First-principles data

| Compound | Space group | System | observed | Theory | Remark | Calculated band gap [eV] |
|---|---|---|---|---|---|---|
| Ta₃V₃FeIr | R3, rhombohedral | - | - | r²SCAN+rVV10 | - | 0.00 |
| CdZn₂Se₃ | P31m, trigonal | (101̄0)-oriented surface, 18.4 Å film | - | HSE06 | - | 2.31 |
| ScMnFe₂C | P4/mmm, tetragonal | - | - | HSE06 | - | 0.00 |
| Nb₅Mo₄ | I4/mmm, tetragonal | - | - | HSEsol | - | 0.00 |
| YPd2Si | P63/mmc | (10-10) surface, 3.7 Å film | - | HISS | - | 0.00 |
| Sr2TiRuO6 | Fm-3m | - | - | PBEsol | - | 0.00 |
| Y₃PSe₂ | P3̄m1, trigonal | - | - | rev-vdW-DF2 | - | 0.00 |
| Ga₃Al₂As₂Sb₃ | I4̄m2, tetragonal | (100)-oriented surface, 6.3 Å film | - | PBEsol | doubtful: the cells may differ in a second way, such as a distortion that only some of them made, so their differences needn't come from the stated change | 0.00 |
| U₂SbN₂ | P3̄m1, trigonal | (112̄0)-oriented surface, 7.6 Å film | - | HSE06 | - | 0.00 |
| orthorhombic perovskite calcium titanate | - | - | band gap = 3.4 eV | LDA | - | 2.31 |
| ordered WTe₀.₂₅S₁.₇₅ | Pm, monoclinic | - | - | HSE06+D3(BJ) | - | 0.00 |
| TaRu₃Ge₂ | P4/mmm, tetragonal | - | - | r²SCAN+SOC | - | 0.00 |
| Ca₃PdNi | P2₁/m, monoclinic | (010)-oriented surface, 8.3 Å film | - | r2SCAN | - | 0.00 |
| In5PAs4 | Imm2 | (100) surface, 6.4 Å film | - | r2SCAN | - | 0.77 |
| CdHg₄S₄Se | Imm2, orthorhombic | - | - | optPBE-vdW | - | 0.00 |
| SrSiF | C2/m | - | - | PBEsol | - | 0.34 |